Simulation summary

We ran r2SCAN+rVV10 on Sn-substituted perovskite BaTiO₃ (7 Sn on Ti sites per 8 formula units) (one special quasirandom structure, stress-free) (remark: not checked against measurements) and found that its ΔE vs. 0.125 BaTiO₃ (perovskite) + 0.875 BaSnO₃ (perovskite) is -0.4 meV per formula unit.
When the 12 O atoms (those within 4 Å of the defect) at interstitial H (charge -1; as H on metal; nearest metals Zn at 1.7 Å, In at 2.0 Å, Ga at 2.7 Å, In at 3.2 Å and In at 3.3 Å) in amorphous mixed oxide of indium, gallium and zinc in the atomic proportions 2:1:1 is calculated with r²SCAN (remark: not checked against measurements; a learned potential made the glass; usually not the lowest form at this charge; without the cell's charged background, about 0.2 eV higher per unit of positive charge), the mean initial-state O 1s core-level shift (CLS) in binding energy vs. the same atoms without the defect is -0.13 eV.
We ran optB88-vdW//r2SCAN+rVV10 on the reaction O-[C3H9Si]* + InCp → O-In* + [C3H9Si]C5H5 (InCp = (cyclopentadienyl)indium) at a full inhibitor layer of (dimethylamino)trimethylsilane (bound by SiMe3(NMe2) + H* → SiC3H9* + C2H7N; 2.8 per nm²), less one molecule per cell, on amorphous SiO2 with 4.1 OH per nm² (1.45 nm² cell) (remark: not checked against measurements; one patch of a glass that a learned potential made; the slab has a lower form) and found that its saddle-point energy relative to the isolated reactants is 1.85 eV, its activation barrier from the adsorbed state is 2.61 eV, its reaction energy from the separated reactants to the adsorbed products is 0.35 eV and its reaction energy including product desorption, relative to the separated reactants is 1.38 eV.
When an O atom (neighbours Ga at 1.84 Å (which has 4 O), Ga at 1.84 Å (4 O), Zn at 2.03 Å (4 O); 3.77 Å from the defect) at an O vacancy (charge 0; the missing O was bonded to 1 In and 2 Ga; nearest metals Ga at 1.9 Å, In at 2.2 Å, Ga at 3.0 Å, In at 3.0 Å and Zn at 3.5 Å) in amorphous-phase InGaZnO₄ is calculated with LAK on r2SCAN geometries (remark: such values missed their lab check; a learned potential made the glass; includes a lasting rearrangement of the glass), the ¹⁷O NMR quadrupolar coupling parameter C_Q is 4.95 MHz and the EFG asymmetry parameter η is 0.72.
When the elementary step SiF(ads) + H(ads) → HF(ads) + Si(ads) on Ir(211) is calculated with r2SCAN+rVV10//rev-vdW-DF2 (remark: not checked against measurements), the reaction energy with each species adsorbed separately is 2.34 eV.
We ran LAK on r2SCAN geometries on Hf-doped InGaZnO₄ (R3m, 11.1% of Zn sites substituted, 1.4×10²¹ cm⁻³) (Ga and Zn ordered into separate layers, periodic impurities in the neutral charge state, lattice vectors from r2SCAN before doping, SOC off) (remark: not checked against measurements) and found that its Fermi level relative to the conduction band minimum of the undoped host at the same electron concentration with a jellium background is 1.855 eV.
We ran r²SCAN on wurtzite AlN with Zn on 6.25% of the cation sites and compensating vacancies on 2.08% of the N sites (stress-free, one quasi-random Al45Zn3N47 cell, single domain) (remark: not checked against measurements) and found that its stress-form piezoelectric constant (e33) is 1.51 C m⁻², its stress-form piezoelectric constant (e31) is -0.54 C m⁻², its stress-form piezoelectric constant (e15) is -0.30 C m⁻² and its e31,f is -0.98 C m⁻².
We ran harmonic transition-state theory on r2SCAN+rVV10//rev-vdW-DF2 on Ru(C₂H₅)Cl₃* → Ru(C₂H₄)Cl₃* + H* on the Al-terminated RuAl(100) surface (remark: the same calculation in rev-vdW-DF2 missed its lab check on barriers; the program warned about an electronic state) and found that its log₁₀(k_−1/s⁻¹), reverse step, per site with θ = 1 for each reacting adsorbate, T = 300 °C is 1.2.
We ran r2SCAN+rVV10 on the reaction Si3H8(g) + H* → SiH3* + Si2H6(g) (exchange with a surface group; the two bonds swap partners) at a surface Ge atom on H-covered Ge(111) (1.25 nm² cell) and found that its formed Si-Ge bond length in the final state (FS) is 2.39 Å.
We ran r²SCAN on an O atom (bonded to 1 Ga and 2 Zn; 3.89 Å from the defect) at interstitial H (charge +1; as a hydroxyl; nearest metals Zn at 2.3 Å, Ga at 2.5 Å, Zn at 2.5 Å, In at 2.6 Å and Zn at 2.9 Å) in amorphous mixed oxide of indium, gallium and zinc in the atomic proportions 1:1:4 (remark: such values missed their lab check; a learned potential made the glass; includes a lasting rearrangement of the glass; the sign means little, as η is near 1) and found that its ¹⁷O NMR quadrupolar coupling parameter C_Q is -3.30 MHz and its EFG asymmetry parameter η is 0.92.
When the gas-phase dissociative ionization e⁻ + SbEtCl2 → SbCl2 + C2H5⁺ + 2 e⁻ is calculated with B2GP-PLYP-D3(BJ)//ωB97X-D3(BJ) (remark: not checked against measurements), the thermochemical threshold Eth(0 K) is 10.46 eV.
We ran PBEsol at r2SCAN's lattice on Zr on Al's site next to interstitial H in α-Al2O3 (space group R-3c) (charge -1, C3 symmetry) and found that its d(H–Al) at the defect is 1.705 Å.
When CH₂CH adsorbed on the Ni/Si termination of NiSi(111) is calculated with RPBE//rev-vdW-DF2 (remark: the same calculation in rev-vdW-DF2 missed its lab check), the E_f (vs. CH₄(g), H₂(g)) is 1.54 eV.
When the gas-phase dissociation Ru(C6H6)(chd) → Ru(chd) + C6H6 (chd: 1,3-cyclohexadiene) is calculated with ωB97M-V//ωB97X-D3(BJ) (remark: not checked against measurements), the bond dissociation energy (BDE) at 0 K is 3.03 eV.
When a surface Al atom (bonded to 6 Ni and 3 Al, and to Cl of the adsorbate; 0.1 Å above the adsorbate-free surface's top heavy atom; one of 4 alike) beside intact adsorbed SnCl4 on NiAl(110) (clean surface) (1.08 nm⁻² coverage) is calculated with PBEsol ΔSCF on r2SCAN+rVV10 geometries (remark: its lab check passed, but had no case like this; partly dissociated, with a bond stretched by over 18%; its calibration, in a metal, may not carry over; at best metastable, as a reacted form is lower), the Al 2p3/2 core-level binding energy (CLBE, Fermi-level reference, aligned to one measured peak) is 72.78 eV.
When 1.85 at.% Al-substituted Ge (Fd-3m, impurity density 8.1×10²⁰ cm⁻³) (non-SOC calculation, ordered array of neutral impurities, host at its undoped r2SCAN lattice constants, conduction band edge defined at L) is calculated with LAK on r2SCAN geometries (remark: not checked against measurements), the cell volume times rms matrix element of the dopant potential between valence states separated by 0.64 Å⁻¹ and lying 0.47 eV from the band edge is 19 eV Å³.
We ran rev-vdW-DF2 on Ti(N(CH3)2) adsorbed on Si-terminated C54-TiSi2(111) (remark: this method missed its lab check) and found that its reaction energy to form it from solid titanium and gaseous CH₄, NH₃ and H₂ is 0.27 eV.
When an O atom (bonded to 1 In and 2 Ga; 3.21 Å from the defect) at an O vacancy holding one H (charge -1; as H on metal; the missing O was bonded to 1 In and 2 Ga; nearest metals Ga at 1.9 Å, In at 2.0 Å, Ga at 2.4 Å, Ga at 3.4 Å and Ga at 3.6 Å) in amorphous In-Ga mixed oxide with a molar In-to-Ga ratio of 1:5 is calculated with r²SCAN (remark: not checked against measurements; a learned potential made the glass; metals trap two of the electrons, and in HSE06 such forms are almost never as stable as charge +1; without the cell's charged background, about 0.2 eV higher per unit of positive charge; with the core hole its sign may differ), the initial-state O 1s core-level binding energy shift relative to the O average in the defect-free film is 0.54 eV and the initial-state oxygen 1s core-electron binding energy minus that of the same atom without the defect is -0.06 eV.
When the formation of surface-bound CHCHCHCCH from adsorbed cyclo[CCHCHCHCH] on the Si termination of IrSi(011) (lattice constants b < a < c) is calculated with harmonic transition-state theory on rev-vdW-DF2 (remark: this method missed its lab check on barriers; the barrier may be too low, as DFT didn't follow the whole path), the base-10 logarithm of the forward reaction rate constant in s⁻¹ at 200 °C is 2.1, the base-10 logarithm of the forward reaction rate constant in s⁻¹ at 300 °C is 4.0, the base-10 logarithm of the forward reaction rate constant in s⁻¹ at 400 °C is 5.3 and the common logarithm of the rate constant of the back reaction in s⁻¹ at 300 °C is 5.5.
We ran r²SCAN on Ga+V co-substituted Hf₀.₅Zr₀.₅O₂ with the tetragonal P42/nmc structure (cation-site fractions: 9.38% Ga, 9.38% V) (stress-free, Hf₁₃Zr₁₃Ga₃V₃O₆₄ SQS supercell, one configuration) (remark: not checked against measurements; the tetragonal cell is distorted, and is tetragonal only on average) and found that its shortest pseudocubic lattice parameter is 5.031 Å, its middle pseudocubic lattice parameter is 5.062 Å and its largest pseudocubic lattice parameter is 5.296 Å.
We ran r2SCAN+rVV10 on a 2-atom Sn cluster on bare Ta-terminated θ-TaN(0001) (unreacted on the surface) (remark: this method missed its lab check; the program warned about an electronic state; the slab's magnetism may be an artefact) and found that its energy of the heaped or upright form less the flat-lying form is 3.03 eV.
When the second intermediate in the aqueous cleavage of the Si-P bond of SiH2(OH)-PH2 (a cluster model of phosphorus-doped silicon) by F⁻ (3 further explicit waters, etchant at 1 mol/L, associative path; at this point: with the bond broken and a new group on the center) is calculated with B3LYP-D4/C-PCM, the internuclear distance of the scissile Si–P bond to the leaving group is 4.033 Å, the new Si–F bond length is 1.638 Å and the ∠(new ligand–central atom–leaving group) is 90 degrees.
When the first transition state in the aqueous cleavage of the Si-O bond of Si(OH)3-OH by HF (no further explicit waters, etchant at 1 mol/L, associative path; at this point: Si-F forms and H transfer) is calculated with ωB97M-V/SMD//B3LYP-D4, the bond order (Wiberg) of the Si–O linkage to the departing fragment is 0.50, the IAO atomic charge at the Si centre is 1.96 e, the intrinsic atomic orbital (IAO) charge of the departing oxygen is -0.70 e and the forming-bond Si–F Wiberg index is 0.20.
We ran HSE06 on r2SCAN geometries on Si (Fd-3m) with Tl on 1.56% of the Si sites (7.7×10²⁰ cm⁻³) (periodic array of neutral dopants, at the undoped r2SCAN lattice, no spin-orbit coupling) (remark: this method missed its lab check; the mass is rough, as the band is strongly mixed) and found that its m*h,opt is 0.382 m₀ and its unscreened plasma energy ħω_p is 1.67 eV.
When a free-standing (011)-oriented film of polar orthorhombic HfO₂ (Pmn21, 5 cation layers thick) (indexed on a 3.4 × 5.1 × 3.8 Å cell, with 2 H2O taken up on each face per 43 Å² cell, faces named by its polarization as cut) is calculated with r2SCAN+rVV10 (remark: not checked against measurements; the film left that phase as it relaxed, and what it became depends on the search), the avg. OH–cation bond length (CN 2, positive polar face) is 2.18 Å, the mean q_Bader of OH bound to 2 cations (P+ surface) is -0.69 e, the mean M–(μ_1-H₂O) distance on the P+ side is 2.29 Å and the mean Bader charge on H₂O bonded to 1 cation at the positive polar face is 0.02 e.
When the reaction HfCl4 → HfCl3* + Cl* at a full inhibitor layer of aniline (bound by aniline + OH* → C6H6N* + H2O; 3.6 per nm²), less one molecule per cell, on wurtzite-type CoO(0001) surface with a bridging OH coverage of 5.7 nm⁻² (model of the native oxide of Co) (1.40 nm² supercell) is calculated with optB88-vdW//r2SCAN+rVV10 (remark: not checked against measurements; this method nearly closes the oxide's gap), the saddle-point energy relative to the isolated reactants is -2.48 eV, the activation barrier from the adsorbed state is 0.16 eV, the transition-state destabilization by the inhibitor (positive if raised), inhibited minus uninhibited surface at their respective best sites is 0.07 eV and the reaction energy from the separated reactants to the adsorbed products is -2.57 eV.
When a N interstitial defect in In₃AlAs₄ (space group P4̄3m) (ordered phase of the alloy, optimal growth conditions for incorporation, N chemical potential -2.13 eV relative to its elemental reference) is calculated with r2SCAN+rVV10 with HSE06 band edges + a polaron self-interaction correction (remark: a lower state may be missing; not checked against measurements), the formation energy at the VBM for charge state 0 is 4.38 eV and the formation energy (EF = Eg/2) is 4.38 eV.
We ran HSE on a vacant O site in hafnon (HfSiO₄) (charge -3, spin 1/2, about Cs symmetry, nucleus: Hf with 8 O at 2.09 to 2.38 Å, 5.79 Å from the atom with the most spin) (remark: the state is in doubt) and found that its spin-up minus spin-down electron count in the atom's Voronoi cell is 0.011 electrons and its integrated d spin density inside the atomic PAW sphere is 0.011 electrons.
We ran HSE06-D3(BJ)//r2SCAN+rVV10 on the etch step (*Si)2(*SiI)SiI + HI(g) → (*Si)2SiI2 + *SiHI (HI breaking the Si-Si dimer bond) on Si(100) 2×1 with both atoms of every dimer bearing one I (1.18 nm² surface cell) (remark: not checked against measurements; includes the strain of a crowded layer) and found that its E_ads before reaction (negative = bound) is -0.30 eV and its energy of the product relative to the separated reactants is 1.17 eV.
When a surface Ru atom (bonded to H and 9 Ru; 1.2 Å below the adsorbate-free surface's top heavy atom; one of 2 alike) beside intact adsorbed HfCp(NMe2)3 on Ru(0001), with a quarter layer of O in hcp hollows (2×2) (coverage 0.99 per nm²) is calculated with r2SCAN on r2SCAN+rVV10 geometries, the Bader atomic charge q(Ru) in the electronic ground state is 0.01 e and the Bader charge on core-ionised Ru, counting the hole's positive charge is -0.27 e.
We ran r2SCAN+rVV10 on the reaction O-H* + HfCl4 → O-HfCl3* + HCl at a full inhibitor layer of bis(dimethylamino)dimethylsilane (bound by SiMe2(NMe2)2 + H* → SiC4H12N* + C2H7N; 2.3 per nm²) on hydroxylated ZrO₂(1̄11) in the monoclinic phase, with 4.5 bridging OH/nm² (1.33 nm² supercell) (remark: not checked against measurements; a higher saddle may lie on the way; from a constrained structure, not a true saddle; the reference layer relaxed to a lower form; the true top may be higher) and found that its saddle-point energy relative to the isolated reactants is 2.21 eV, its activation barrier from the adsorbed state is 2.57 eV and its transition-state destabilization by the inhibitor (positive if raised), inhibited minus uninhibited surface at their respective best sites is 4.57 eV.
We ran r²SCAN on the intrinsic stacking fault on (111) in ZnS (space group F-43m) (with 10×10²⁰ free electrons per cm³) and found that its dilatation normal to the fault plane is 0.023 Å.